When the initial uptake of (ethylcyclopentadienyl)(pyrrolyl)ruthenium after the inhibitor acetic acid (100 Pa; a full layer wherever it stays) on Ru(0001) (bare) versus SiOCH, represented by methylated amorphous SiO2 with 2.8 Si–CH3 and 1.4 OH per nm² (precursor at 10 Pa) is calculated with transition-state theory on optB88-vdW//r2SCAN+rVV10 (no better than guessing on published processes) (remark: r2SCAN+rVV10 missed its lab check on sticking probabilities; first steps on ideal surfaces, not a film's selectivity; one patch of a glass that a learned potential made; the slab may have a lower form; this approach missed its lab check on selectivity; uptake on Ru(0001) is rough; uptake on SiOCH may be too low), the log10 of the uptake selectivity for Ru(0001) over SiOCH (ratio of rates) at 150 °C is -53.1, the log10 of the uptake selectivity for Ru(0001) over SiOCH (ratio of rates) at 250 °C is -43.9 and the log10 of the uptake selectivity for Ru(0001) over SiOCH (ratio of rates) at 350 °C is -37.6.